{"formula": "hcp Au", "sg": "P63/mmc", "case": "-1% uniaxial strain along [11-20]", "xc": "HSE", "remark": "doubtful: the k-mesh, or the interpolation on it, may be too coarse", "ΔE vs. the undeformed cell [meV/atom]": -0.992, "uniaxial stress σ (positive in tension) [GPa]": 0.754}
{"formula": "Nb4Ru", "sg": "Fmmm", "xc": "GGA-PBEsol", "lowest q = 0 optical phonon frequency ν_opt (minus sign if imaginary) [cm⁻¹]": 82.28}
{"formula": "InGaAl2O6", "sg": "R-3, rhombohedral", "xc": "HSE", "calculated minimum vertical band gap [eV]": 5.237}
{"formula": "Lu3Sb2S", "sg": "P-3m1, trigonal", "case": "keeping the Sc3Sb2S lattice", "xc": "r²SCAN", "DOS near EF (about ±0.2 eV) [states/eV per atom]": 0.231, "Drude plasma energy ħω_p averaged over directions [eV]": 3.773, "in-plane Drude plasma frequency [eV]": 4.213, "free-carrier plasma energy in the c direction [eV]": 2.685, "direction-averaged ρλ [10⁻¹⁶ Ω m²]": 25.34, "ρλ perpendicular to the c-axis [10⁻¹⁶ Ω m²]": 20.47}